DFT results

According to r²SCAN, N3 V1 W1 [No. 14] has a volume of 9.8 A^3/atom.

According to r2SCAN+rVV10, Fr5 In1 Te4 [No. 23] has a modulus of rigidity of 3 GPa and a Young's modulus E of 9 GPa.

At the r²SCAN level, a (013)-oriented surface of Mo4 Ni3 Si5 [No. 38] (non-spin-polarized) shows an E<sub>surf</sub> of 1.81 J m-2.

At the r²SCAN level, the (101) surface of Sr2BeSi2O7 [P-421m] shows an E<sub>surf</sub> of 1.06 J m-2.

According to r²SCAN, Co1 Ir2 Mn6 [No. 12] has a modulus of rigidity of 81 GPa and a Young's modulus E of 205 GPa.

At the r2SCAN+rVV10 level, ZrSe2 [Fd-3m] (no spin) shows an enthalpy of formation of -1.56 eV/atom.

At the r²SCAN level, La3Th3PaO13 [R3m] shows a bulk modulus B of 161 GPa.

According to r²SCAN, Be6 Fe8 Os3 Y2 [No. 166] has a volume of 13.2 A^3/atom.

According to r²SCAN, CeMgCu4 [F-43m] has a volume of 15.8 A^3/atom.

According to r²SCAN, FePdAs [I-4m2] has a theoretical E<sub>gap</sub> of 0.00 eV.

According to r2SCAN+rVV10, Ce1 Nb2 Sb4 [No. 11] has a maximum local moment m<sub>max</sub> of 0.97 μ_B, a net magnetization of 0.00 T and a Fermi-level spin polarization magnitude of 0.00 %.

At the r²SCAN level, Nb4 Te4 V1 [No. 10] shows a volume of 23.7 A^3/atom.

According to r²SCAN, Mg2 Mo1 O4 [No. 227] has a mass density of 4.48 g/cc, an energy above the convex hull of competing phases of 199 meV/atom and an energy of cohesion of 5.36 eV/atom.

According to r²SCAN, P4 Sr3 Y2 [No. 62] has a volume of 28.3 A^3/atom.

According to r2SCAN+rVV10, C1 N3 P1 [No. 19] has a volume of 10.6 A^3/atom.

At the r²SCAN level, a (101)-oriented surface of Be1 Cu1 N4 P1 Ti1 [No. 82] shows an E<sub>surf</sub> of 1.89 J m-2.